* AgHf₂N₃ in P3̄m1, trigonal: DFT-HSE06 ΔE<sub>f</sub> -1.24 eV atom⁻¹
* ordered PbS<sub>0.5</sub>Se<sub>0.5</sub> in R-3m: PET-OMat-S (machine-learned potential) ΔE<sub>f</sub> -0.56 eV atom⁻¹
* Hf4AuAsO2 in P-6m2: RPA@r2SCAN ΔE<sub>f</sub> -1.42 eV atom⁻¹
* Cd<sub>7</sub>STe<sub>6</sub> in I-4m2: PBEsol+D3 (remark: doubtful: it includes the strain energy of another functional's geometry) ΔE<sub>f</sub> -0.32 eV atom⁻¹
* LiSrAs in P6<sub>3</sub>/mmc: DFT-PBEsol ΔE<sub>f</sub> -1.04 eV atom⁻¹
* Ga<sub>3</sub>Hf<sub>2</sub>Si in Fddd: DFT (LDA) (remark: doubtful: it includes the strain energy of another functional's geometry) ΔE<sub>f</sub> -0.32 eV atom⁻¹
* FeRuSr<sub>2</sub>S<sub>6</sub> in C2/m: DFT-r2SCAN (remark: doubtful: it includes the strain energy of another functional's geometry) ΔE<sub>f</sub> -0.98 eV atom⁻¹
* PtNi2Te3Se3 in R3: TM (remark: doubtful: it includes the strain energy of another functional's geometry) ΔE<sub>f</sub> -0.30 eV atom⁻¹
* AgCuBa<sub>2</sub>Sb<sub>2</sub> in P-6m2: N12 ΔE<sub>f</sub> -0.63 eV atom⁻¹
* Ti2RhNiAg2Al2 in F222: DFT-PBEsol ΔE<sub>f</sub> -0.32 eV atom⁻¹
* Ni<sub>2</sub>CoMoSi<sub>5</sub> in Imm2: RPA@r2SCAN ΔE<sub>f</sub> -0.19 eV atom⁻¹
* Ni<sub>5</sub>HfSc<sub>4</sub> in P4/mmm: MACE-MPA-0 (machine-learned potential) ΔE<sub>f</sub> -0.49 eV atom⁻¹
* Pd<sub>2</sub>ScSb in Immm: DFT-PBEsol ΔE<sub>f</sub> -0.86 eV atom⁻¹
* Hf<sub>2</sub>W<sub>2</sub>C<sub>3</sub> in C2/m: DFT-r2SCAN ΔE<sub>f</sub> -0.65 eV atom⁻¹
* In<sub>4</sub>CuNi<sub>7</sub> in P-6m2: DFT (LDA) (remark: doubtful: it includes the strain energy of another functional's geometry) ΔE<sub>f</sub> -0.03 eV atom⁻¹
* MnCsOSe in P4/nmm: DFT-PBEsol (remark: not the ground state) ΔE<sub>f</sub> -0.44 eV atom⁻¹